## YSc3Te6 (P2_1/m, monoclinic)
r2SCAN+rVV10 shifted to the HSE06 gap results
refractive index in the long-wavelength limit: 3.45
high-frequency dielectric constant: 11.9
index of refraction at 589 nm: 4.21
long-wavelength birefringence: 0.047
birefringence at a wavelength of 589 nm: 0.605
absorption threshold for vertical transitions at α = 1 μm⁻¹: 1.06 eV

## NaBa2YTe4 (P2/m, monoclinic)
r2SCAN shifted to the HSE06 gap + spin-orbit coupling results
refractive index in the long-wavelength limit: 2.52
high-frequency dielectric constant: 6.35
index of refraction at 589 nm: 2.92
long-wavelength birefringence: 0.097
birefringence at a wavelength of 589 nm: 0.206
absorption threshold for vertical transitions at α = 1 μm⁻¹: 2.20 eV